First-principles data

compound; symmetry; case; method; remark; mean electron mass [m_e]
AlSc3In2N6; Pm; -; HSE12s; -; 0.49
Ca2CPNIBr; Pm; -; GLLB-SC; doubtful; 1.69
GaAlS2; Cm; -; vdW-DF2; doubtful; 0.53
Ga3AlO6; R3; +1% biaxial strain in the (0001) plane; r²SCAN; -; 0.29
InCd2LiSe4; I-42m; +3% biaxial strain in the (001) plane; vdW-DF; -; 0.14
GaAgS2; P3m1; -; HSE; doubtful: the cells may differ in a second way, such as a distortion that only some of them made, so their differences needn't come from the stated change; 0.34
C17H22B10; P-1; at 0.5 GPa; LDA; -; 4.51
GaBN2; R3m; -; GGA-PBEsol; -; 0.43